DFT results

compound  case  theory  remark  result
oxygen interstitial (O_i) in a-In-Ga-Zn-O with In:Ga:Zn = 2:1:2  mean of the values at the individual sites  r2SCAN meta-GGA  a learned potential made the glass; not checked against measurements; it may sooner change its charge at some sites; a lower hop is often missed  lowest single-hop barrier (charge -2, the spare oxide ion moves on) 0.60 eV
post-reactive complex for WH₃F₃ + SiH₄ → WH₄F₂ + SiH₃F (ligand exchange, gas phase)  spin multiplicity 1  ωB97X-D3(BJ)  -  W–F distance (bond broken in the reaction) 2.34 Å; W–F Mayer BO (bond cleaved in the reaction) 0.15; Si–H distance (bond broken in the reaction) 2.69 Å; Si–H Mayer BO (bond cleaved in the reaction) 0.05; W–H separation for the bond created by the reaction 1.79 Å; Mayer bond order of the W–H bond formed in the reaction 0.80
the reaction CCCH2O* → CCCHO* + H* on Ir(100)  -  rev-vdW-DF2  -  carbon-hydrogen distance in the activated complex (bond being broken) 1.20 Å; rigid-slab imaginary frequency at the first-order saddle point, given as a positive number 317 cm^-1; net Bader charge of the adsorbate at the transition state -0.85 e; ΔZPE‡ (forward) -0.09 eV
Q³ α-cristobalite SiO₂(101) surface (4.9 SiOH nm⁻²)  band of the bend of OH bonded to Hf and Si (mixed with the Si-O stretch of OH bonded to Si; bend of OH bonded to Si; 2 modes per cell) at the reacting site before the step Hf-O-H* + Zr(NMe2)4 → Hf-O-Zr(NMe2)3* + HNMe2 (earlier: HfCl4 binds at O-H and loses Cl as HCl, then H2O replaces the grafted group's Cl with OH, releasing HCl (three times)), computational cell 1.6 nm² in area  r2SCAN+rVV10  not checked against measurements  IR band intensity per simulation cell (electric field along the surface normal) 16 km/mol
reaction Ni(dmap)2* → Ni(dmap)* + dmap* on Al/Ni-terminated NiAl(110) precovered with 1.8 dmap per nm²  1.64 nm² cell, dmap: 1-dimethylamino-2-propoxide  RPBE//rev-vdW-DF2  the layer rearranges into a higher form than its reference, and a lower one may exist; the search may have missed a lower arrangement of the layer; the clean surface was searched harder than the layer; DFT didn't follow the whole path; it binds differently on the clean surface; the clean surface's value is doubtful  difference in gas-referenced transition-state energy between the covered and clean surfaces (covered − clean) 1.92 eV
N2O adsorbed on Ru(0001) precovered with 5.9 CH3 per nm²  1.02 nm² cell  rev-vdW-DF2  this method missed its lab check on clean surfaces  adsorption energy, with more negative values meaning stronger binding -1.13 eV
bare Cu(111)  reaction SiH2* → SiH* + H* (further dissociation; following SiH4 → SiH3* + H* and then SiH3* → SiH2* + H*; the grafted Si is bonded to three Cu of the surface), 0.88 nm² cell  transition-state theory on rev-vdW-DF2//r2SCAN+rVV10  not checked against measurements  log10[k(100 °C)/s⁻¹] 10.8; log10[k(200 °C)/s⁻¹] 11.2; log10[k(300 °C)/s⁻¹] 11.6; log10[k(400 °C)/s⁻¹] 11.8
amorphous HfO2 with 6.7 F per nm²  surface O atom (bonded to 3 Hf, and to In of the adsorbate; 3.2 Å below the adsorbate-free surface's top heavy atom) beside intact adsorbed InMe3, coverage 0.84 per nm²  r2SCAN on r2SCAN+rVV10 geometries  one small patch, and a learned potential made the glass; the surface is metastable, as it has a lower form  O Bader charge (ground state) -1.35 e; Q_Bader of O (final state, incl. core-hole charge) -0.83 e
bare CoSi₂(111) slab whose topmost trilayer is Si–Co–Si  Ru atom (in O3Ru; bonded to 3 O, and to Si and 2 Co of the surface) of reacted RuO4 (split into O3Ru (on Co and Si) and O (on Co and Si)), at a coverage of 0.91/nm²  r2SCAN ΔSCF on r2SCAN+rVV10 geometries  not checked against measurements; other products may be lower; less sure for a transition metal in a compound  XPS chemical shift of Ru 3d5/2 vs. Ru bonded to 4 O in RuO₄(g) (adsorbate-free surface work function added) -10.37 eV; initial-state Ru 3d5/2 binding energy shift (vs. Ru bound to 4 O in gaseous RuO₄, work function of the adsorbate-free surface added) -5.98 eV; final-state (FS) term of the Ru 3d5/2 CLS (ref. Ru bound to 4 O in RuO₄ gas, adsorbate-free surface WF added) -4.39 eV
bare Si0.5Ge0.5(100), with buckled dimers (p(2×2))  one impact of a neutral 15 eV Ar atom, incident along the normal, aimed at a point 0.1 Å from the highest atom, which is Ge, on a line that passes 0.09 Å from Ge at the top and 1.84 Å from Ge 1.7 Å below the top, slab at 0 K, depths below the host's highest atom, negative above it  r2SCAN molecular dynamics  the slab is thin for this impact; one trajectory, not a mean  projectile depth at 78.2 fs -2.07 Å
gallium antimonide  Hf_Ga, +1 charge state, 1 × 10²⁰ defects per cm³, excluding phonon scattering by free carriers  r2SCAN + T-matrix and Boltzmann transport  this method missed its lab check on dopants that give free carriers; the defect's scattering is probably a little low  phonon thermal conductivity degradation (T = 300 K) 59 %; increase in thermal resistivity at room temperature 40 m K/kW
bare amorphous Al2O3  recoil ejection of O from the surface, kick along the outward normal to the O atom, which has 2 O-Al bonds to the surface and is outermost, 1.11 nm² cell at 0 K  PBEsol on r2SCAN geometries  not checked against measurements; a learned potential made the glass  rigid dissociation energy for loss of neutral O (no atoms relaxed) 8.73 eV